DFT (r2SCAN) run on orthorhombic CsFe2P4 [Fddd] finished: shear modulus = 44 GPa, tensile modulus = 105 GPa
DFT (r2SCAN) run on orthorhombic CaAgCuCl4 [Imma] finished: V/N = 23.3 Å3/atom
r²SCAN+rVV10 run on monoclinic CsEu2F7 [C2/m], (001) facet finished: surface energy = 0.52 J m-2
r²SCAN+U run on monoclinic nickel pyrophosphate (Ni2P2O7) [C2/c] finished: formation energy = -2.09 eV per atom